Simulation summary

UBeSr₂S₅ (space group Cmc2₁, #36) by r²SCAN => mean Bader charge on strontium atoms 1.56 e, mean Bader charge on beryllium atoms 1.67 e, mean Bader charge on uranium atoms 2.09 e, mean Bader charge on sulfur atoms -1.37 e